[DFT-LDA] MoSi2-type Hf2Cu (110) surface (#139), 4.4 Å thick: surface energy = 2.1 J/m2
[PBE+U] rhombohedral LAO (#167), Fe substituting for Al, 1 out of 8: net spin moment of the cell = 5 μB, largest spin moment on one atom = 4.173 μB
[r²SCAN] MgTaNbO6 (100) surface (#113), 7.1 Å thick: mean distance to the nearest neighbour = 1.907 Å, distance between the film's outermost nuclei = 6.785 Å, shortest distance between two atoms = 1.792 Å
[DFT-LDA] Ge5Si (#156), As substituting for Si (site 2 of 2), 1 out of 6 (remark: doubtful: it includes the strain energy of another functional's geometry): substitution energy = 0.5 eV
[GGA-PBE] Ga2AlSb3 (#156): formation energy = -0.2 eV/atom
[optB86b-vdW] ZrTiAs2Br2 (P2/m), sheet, 2 layers: work function = 5.1 eV
[LAK] Nb4MnC2S4 (P2/m), Br substituting for S (4-fold site), 25% Br: density of states within about 0.4 eV of the Fermi level = 0.279 states/eV per atom, spin polarisation near the Fermi level = -1.84 %, net spin moment of the cell = 4.723 μB, largest spin moment on one atom = 4.200 μB
[DFT-LDA] SiGe7 (P-43m): bulk modulus = 77 GPa
[revPBE] B20 cobalt monosilicide (001) surface, 6.6 Å thick (remark: doubtful: it includes the strain energy of another functional's geometry): surface energy = 1.7 J/m2
[HSE] antifluorite potassium hexabromoplatinate, Se substituting for Br, 1 out of 24: net spin moment of the cell = 3 μB, largest spin moment on one atom = 0.964 μB
[DFT-LDA] TiS2 (P-3m1): density of states within about 0.4 eV of the Fermi level = 0.231 states/eV per atom
[GGA-PBE] LuNi2B2C (I4/mmm), Fe substituting for Ni, 25% Fe: lattice constant a = 3.480 Å, lattice constant c = 10.50 Å, mean distance from the doped site to its 4 nearest neighbours = 2.005 Å, change in volume per atom = -0.170 %